α-cristobalite SiO2(101) with a single-silanol density of 4.9 nm⁻², band of the C-C stretch of CH3 bonded to C (mixed with the rock of CH3 bonded to C; the lower in wavenumber of 2 such; 3 modes per cell) at the reacting site after the step O-H* + Hf(OEt)4 → O-Hf(OEt)3* + EtOH, slab model with a cell area of 1.6 nm² by DFT-PBEsol (remark: such values missed their lab check in r2SCAN+rVV10; the product may have lower forms) => intensity-weighted band center in the harmonic approximation 910 cm^-1
wurtzite GaN, B-for-Ga substitution adjacent to a Sc-for-Ga substitution, charge 0, Cs symmetry, local vibrational mode: the highest of 6 by PBEsol at r2SCAN's lattice => harmonic frequency 781 cm^-1
bare W(110) surface, band of the bend of CH bonded to two C and Ru (mixed with the C-C stretch of CH bonded to two C and Ru; the 3rd highest in wavenumber of 6 such; 2 modes per cell) at the reacting site after the step RuCp2 → Ru(C5H5)* + C5H5*, slab model with a cell area of 1.1 nm² by r2SCAN+rVV10 (remark: such values missed their lab check in r2SCAN+rVV10; the product may have lower forms) => intensity-weighted band center in the harmonic approximation 1070 cm^-1
pristine (0001) facet of alpha-Al2O3, band of the antisymmetric Al-O stretch of O bonded to three Al and Mo (mixed with the Al-F stretch of F bonded to Al and Mo; the lower in wavenumber of 2 such; one mode per cell) at the reacting site after the step MoF6 → MoF5* + F*, slab model with a cell area of 1.4 nm² by rev-vdW-DF2 (remark: such values missed their lab check in r2SCAN+rVV10; the product may have lower forms; less sure, as it couples to atoms that were held) => harmonic vibrational frequency 715 cm^-1
otherwise H-saturated Si(110) surface, gain peak (mostly the Si-H stretch of SiH bonded to three Si) in the infrared difference spectrum (after less before, reacting groups only, field normal to the surface, 20 cm-1 line width) of the step BCl3(g) → BCl2* + Cl* (at two bonded surface atoms (bare Si and bare Si)), slab model with a cell area of 1.3 nm² by r2SCAN+rVV10 (remark: the product may have lower forms) => harmonic vibrational frequency 2179 cm^-1
rutile GeO2 [P4_2/mnm], Al-for-Ge substitution adjacent to a N-for-O substitution, charge +4, C1 symmetry, local vibrational mode: the 3rd highest of 4 found about its light atoms, mainly a stretch of O-Al by PBEsol at r2SCAN's lattice (remark: its lab check passed, but had no case like this; the defect has a further local mode, which wasn't calculated; further local modes may be missing) => harmonic frequency 929 cm^-1
bare Ru(0001) surface, band of the C-C stretch of CH bonded to two C and Ru (mixed with the bend of CH bonded to two C and Ru; the highest in wavenumber of 3 such; 2 modes per cell) at the reacting site before the step C5H5* → C5H4* + H* (earlier: Cp is adsorbed alone), slab model with a cell area of 1.0 nm² by rev-vdW-DF2 (remark: such values missed their lab check in r2SCAN+rVV10) => intensity-weighted band center in the harmonic approximation 1273 cm^-1
2H-AlN, Ge-for-Al substitution adjacent to H in an interstitial position, charge 0, Cs symmetry, local vibrational mode: the 2nd highest of 3 by RPBE at r2SCAN's lattice => harmonic frequency 1569 cm^-1
β-phase Si3N4 (0001) surface with areal densities of 6.0 NH2/nm² and 6.0 NH/nm², band of the rock of CH3 bonded to C (mixed with the C-C stretch of CH3 bonded to C; 2 modes per cell) at the reacting site after the step N-H* + Ru(EtCp)(dmpd) → N-Ru(EtCp)* + Hdmpd (dmpd = 2,4-dimethylpentadienyl), slab model with a cell area of 1.5 nm² by rev-vdW-DF2 (remark: such values missed their lab check in r2SCAN+rVV10; the product may have lower forms) => intensity-weighted band center in the harmonic approximation 1044 cm^-1
amorphous InGaZnO4 slab bearing 6.9 OH per square nanometer of surface, band of the Zn-C stretch of CH2 bonded to C and Zn (mixed with the Ga-O stretch of O bonded to Ga, In and Zn; one mode per cell) at the reacting site after the step O-H* + ZnEt2 → O-ZnEt* + C2H6, slab model with a cell area of 1.2 nm² by DFT-PBEsol (remark: such values missed their lab check in r2SCAN+rVV10; one small patch, and a learned potential made the glass; the product may have lower forms) => harmonic vibrational frequency 531 cm^-1
zinc blende InP [F-43m], Si-for-In substitution adjacent to H in an interstitial position, charge 0, C3v symmetry, local vibrational mode: the 4th highest of 7, mostly of atoms other than the defect's H and Si by DFT (r2SCAN) (remark: may lie within the host's longitudinal optical band) => harmonic frequency 350 cm^-1, harmonic frequency with the defect's ²⁸Si replaced by ³⁰Si 350 cm^-1
bare Ir(111), band of the symmetric Mo-F stretch of F bonded to Mo (one mode per cell) at the reacting site after the step MoF6 → MoF5* + F*, 1.0 nm² cell by rev-vdW-DF2 (remark: such values missed their lab check in r2SCAN+rVV10; the product may have lower forms) => harmonic vibrational frequency 641 cm^-1
Hf1 O2 [Pca2_1], C-for-O substitution adjacent to a Si-for-Hf substitution, charge +1, at a 4-fold site of O, C1 symmetry, local vibrational mode: the 4th highest of 4 by DFT (r2SCAN) (remark: its lab check passed, but had no case like this; may lie within the host's longitudinal optical band) => harmonic frequency 820 cm^-1, harmonic LVM frequency (defect carbon as ¹³C instead of ¹²C) 816 cm^-1, harmonic frequency with the defect's ²⁸Si replaced by ³⁰Si 812 cm^-1
diamond-cubic Ge, F in an interstitial position adjacent to F in an interstitial position, at the measured lattice, charge 0, C2h symmetry, local vibrational mode: the 2nd highest of 4, shared by the defect's F and F by DFT-PBEsol (remark: the cell may be too small) => harmonic mode frequency ω (64-site supercell, Brillouin zone sampled at one point) 368 cm^-1
4H-SiC(0001), with one OH on each top Si atom, band of the antisymmetric deformation of CH3 bonded to N (mixed with the umbrella of CH3 bonded to N; 12 modes per cell) at the reacting site after the step O-H* + Hf(NMe2)4 → O-Hf(NMe2)3* + HNMe2, 1.0 nm² cell by rev-vdW-DF2 (remark: an idealized termination; the product may have lower forms) => intensity-weighted band center in the harmonic approximation 1449 cm^-1
bare Mo(110) surface, band of the umbrella of CH3 bonded to three Mo (mixed with the antisymmetric deformation of CH3 bonded to three Mo; one mode per cell) at the reacting site after the step AlMe2(OiPr) → AlMe(OiPr)* + Me*, slab model with a cell area of 1.1 nm² by DFT-PBEsol (remark: such values missed their lab check in r2SCAN+rVV10; the product may have lower forms) => harmonic vibrational frequency 1179 cm^-1
hydroxylated monoclinic ZrO2(-111), with 4.5 bridging OH per nm², band of the Zr-O stretch of O bonded to Hf and Zr (mixed with the symmetric Hf-O stretch of O bonded to Hf and Zr; the higher in wavenumber of 2 such; one mode per cell) at the reacting site after the step O-H* + O-HfCl3* → (O)2HfCl2* + HCl (earlier: HfCl4 binds at O-H and loses Cl as HCl), 1.3 nm² cell by r2SCAN+rVV10 (remark: such values missed their lab check in r2SCAN+rVV10; the product may have lower forms) => harmonic vibrational frequency 729 cm^-1, harmonic wavenumber with deuterium substituted for hydrogen 740 cm^-1
2H-MoS2 [P63/mmc], C on S's site next to C on S's site, 2H polytype, at the measured lattice, charge -1, D3h symmetry, local vibrational mode: the 4th highest of 5, shared by the defect's C and C by DFT (r2SCAN) (remark: may lie within the host's longitudinal optical band) => harmonic frequency 495 cm^-1, harmonic LVM frequency ω of the doubly ¹³C-labeled defect (both ¹²C replaced) 485 cm^-1
rhombohedral perovskite LaAlO3, H in an interstitial position adjacent to H in an interstitial position, charge 0, Ci symmetry, local vibrational mode: the highest of 5, mainly a stretch of H-H by RPBE at r2SCAN's lattice => harmonic frequency 3872 cm^-1
bare Ta(110), band of the C-C stretch of CH bonded to two C and Ru (mixed with the bend of CH bonded to two C and Ru; the higher in wavenumber of 2 such; 2 modes per cell) at the reacting site after the step RuCp2 → Ru(C5H5)* + C5H5*, 1.2 nm² cell by r2SCAN+rVV10 (remark: such values missed their lab check in r2SCAN+rVV10; the product may have lower forms) => intensity-weighted band center in the harmonic approximation 1364 cm^-1, harmonic wavenumber with deuterium substituted for hydrogen 1330 cm^-1
Cu2O [Pn-3m], interstitial H, charge +1, Cs symmetry, local vibrational mode: the 3rd highest of 6 found about its light atoms, a bend or wag of H across its bond to O by DFT (r2SCAN) (remark: the structure may be metastable in r2SCAN) => harmonic frequency 852 cm^-1, harmonic LVM frequency with one ¹⁶O located 0.98 Å from the defect H replaced by ¹⁸O 849 cm^-1
bare Cu(110) surface, band of the umbrella of CH3 bonded to N (mixed with the antisymmetric deformation of CH3 bonded to Si; 2 modes per cell) at the reacting site after the step SiMe3(NMe2) → SiMe3* + NMe2*, slab model with a cell area of 1.1 nm² by rev-vdW-DF2 (remark: such values missed their lab check in r2SCAN+rVV10; the product may have lower forms) => intensity-weighted band center in the harmonic approximation 1385 cm^-1